Computed values

Si2Cl6 adsorbed on fluorinated α-Al2O3(0001), with 15.3 bridging F per nm², coverage 0.73 per nm², intact / RPBE-D3//r²SCAN+rVV10 (remark: not checked against measurements) / adsorption energy (negative if bound) -0.41 eV
Ni(CO)4 adsorbed on Ni/Si-terminated NiSi(111) precovered with 5.2 Si per nm², 1.16 nm² cell / r²SCAN+rVV10//rev-vdW-DF2 (remark: the same calculation in rev-vdW-DF2 missed its lab check on clean surfaces; the surface itself rearranges; an adsorbed state may be short-lived) / adsorption energy (negative if bound) -0.73 eV / change in adsorption energy from the clean surface (positive if weaker) 0.74 eV
TaF5 adsorbed on Si(100)-(2×1), with one H on each dimer atom, coverage 0.85 per nm², intact / rev-vdW-DF2//r²SCAN+rVV10 (remark: not checked against measurements; counts from the monomer, though the vapour can be largely dimers) / adsorption energy (negative if bound) -0.47 eV
CH3N(CH3)CH2C(CH3)O on Ni-terminated δ-Ni2Si(100), indexed with b < a < c / optB88-vdW//rev-vdW-DF2 (remark: the same calculation in rev-vdW-DF2 missed its lab check) / adsorption energy (negative if bound) -2.06 eV / formation energy (against CH4(g), H2O(g), NH3(g) and H2(g)) 3.28 eV
tricarbonyl(2,3-dimethylbutadiene)ruthenium adsorbed on hydroxylated monoclinic ZrO2(-111), with 4.5 bridging OH per nm², intact molecule, surface coverage 0.75 nm^-2 / RPBE-D3//r²SCAN+rVV10 (remark: not checked against measurements) / adsorption energy (negative if bound) -0.87 eV
AlMe3 adsorbed on α-cristobalite SiO2(101) with 4.9 F per nm², intact molecule, surface coverage 0.61 nm^-2 / RPA+rSE@PBEsol//r²SCAN+rVV10 (remark: not checked against measurements; counts from the monomer, though the vapour can be largely dimers) / adsorption energy (negative if bound) -0.46 eV
Ta(NMe2)5 adsorbed on bare monoclinic HfO2(-111), coverage 0.76 per nm², intact / rev-vdW-DF2//r²SCAN+rVV10 (remark: not checked against measurements; partly dissociated, with a bond stretched by over 18%) / adsorption energy (negative if bound) -1.94 eV
BMe3 adsorbed on Ru(0001), with a quarter layer of O in hcp hollows (2×2), intact molecule, surface coverage 0.99 nm^-2 / rev-vdW-DF2 (remark: not checked against measurements) / adsorption energy (negative if bound) -0.63 eV
H2 adsorbed on bare cubic TaN(100), distorted, coverage 0.65 per nm², intact / r²SCAN+rVV10 (remark: this method missed its lab check; the thin slab distorts; the surface is metastable, as it has a lower form) / adsorption energy (negative if bound) -0.17 eV
adsorbed O3 on β-Si3N4(0001) with surface densities of 6.0 nm⁻² OH and 6.0 nm⁻² NH, intact molecule, surface coverage 0.67 nm^-2 / RPBE-D3//r²SCAN+rVV10 (remark: not checked against measurements; the gap nearly closes, so it's sensitive to the cell and method; the surface is metastable, as it has a lower form) / adsorption energy (negative if bound) -0.25 eV
Si2Cl6 adsorbate on the Ti-terminated face of bare TiN(111), intact molecule, surface coverage 1.08 nm^-2 / r²SCAN+rVV10 (remark: this method missed its lab check; the slab's magnetism is unchecked; the slab's magnetism is probably much exaggerated; at best metastable, as a reacted form is lower in r2SCAN+rVV10) / adsorption energy (negative if bound) -0.89 eV
O3 adsorbed on the Rh (211) facet / optB88-vdW//rev-vdW-DF2 (remark: the same calculation in rev-vdW-DF2 missed its lab check; some starts fell apart, so it may be short-lived) / adsorption energy (negative if bound) -3.12 eV / formation energy (against H2O(g) and H2(g)) 5.39 eV
Si2Cl6 adsorbed on a free monolayer of h-BN, coverage 0.74 per nm², intact / HSE06-D3//r²SCAN+rVV10 (remark: not checked against measurements) / adsorption energy (negative if bound) -0.57 eV
MoBr3 on Mo(110) with 5.3 preadsorbed I atoms per nm², periodic surface cell of 1.12 square nanometres / r²SCAN+rVV10//rev-vdW-DF2 (remark: the same calculation in rev-vdW-DF2 missed its lab check on clean surfaces; the layer rearranges into a higher form than its reference, and a lower one may exist) / adsorption energy (negative if bound) -3.79 eV
Si2H6 adsorbed on Ge(100)-(2×1), with one Cl on each dimer atom, coverage 0.78 per nm², intact / ωB97M-V//r²SCAN+rVV10 (remark: not checked against measurements; at best metastable, as a reacted form is lower in r2SCAN+rVV10) / adsorption energy (negative if bound) -0.27 eV
NiCp2 adsorbed on Si-terminated NiSi2(111) / r²SCAN+rVV10//rev-vdW-DF2 (remark: the same calculation in rev-vdW-DF2 missed its lab check) / adsorption energy (negative if bound) -1.02 eV / formation energy (against Ni(s), CH4(g) and H2(g)) 13.04 eV
AlMe3 adsorbed on hydroxylated hexagonal La2O3(0001), with 10.0 OH per nm², intact molecule, surface coverage 0.83 nm^-2 / ωB97M-V//r²SCAN+rVV10 (remark: not checked against measurements; one of several forms of this termination; counts from the monomer, though the vapour can be largely dimers; the surface is metastable, as it has a lower form; a bond of the surface opens) / adsorption energy (negative if bound) -2.38 eV
SiF3CH3/RhSi(011) (MnP-type, Si-terminated, axes b < a < c) / optB88-vdW//rev-vdW-DF2 (remark: the same calculation in rev-vdW-DF2 missed its lab check) / adsorption energy (negative if bound) -0.41 eV / formation energy (against CH4(g), SiH4(g), HF(g) and H2(g)) -4.44 eV
Al(CH3CH(CH2)CH3)Cl2 on the Al/Co-terminated CoAl(110) surface / r²SCAN+rVV10//rev-vdW-DF2 (remark: the same calculation in rev-vdW-DF2 missed its lab check; some starts fell apart, so it may be short-lived; the slab's lower magnetic state isn't used) / adsorption energy (negative if bound) -2.18 eV / formation energy (against Al(s), CH4(g), HCl(g) and H2(g)) -1.54 eV
Ni(Me-amd)2 adsorbed on Al/Ni-terminated NiAl(110) precovered with 21.9 Ni per nm², 1.64 nm² cell, Me-amd: N,N'-dimethylacetamidinate / optB88-vdW//rev-vdW-DF2 (remark: the same calculation in rev-vdW-DF2 missed its lab check on clean surfaces; the surface itself rearranges; the program warned about an electronic state) / adsorption energy (negative if bound) -4.03 eV
adsorbed HI on Al/Sc-terminated Al3Sc(111) / rev-vdW-DF2 (remark: this method missed its lab check) / adsorption energy (negative if bound) -0.53 eV